Computed values

## O vacancy near the interface of the (001) face of monoclinic HfO2 on amorphous SiO2, a-SiO2 side, 4.6 Å from interface 2, site with 2 Si nearest neighbors
DFT-HSE06 results
remark: one site in one model; a metastable level; not converged with the cell's size; this method missed its lab check; includes rebonding
vertical trap level, charge +2 to +1, above the monoclinic HfO2 valence band edge: 4.89 eV
relaxation energy after the vertical transition from charge +2 to +1: 2.71 eV
configuration coordinate displacement ΔQ for the +2/+1 transition: 15.2 amu^½ Å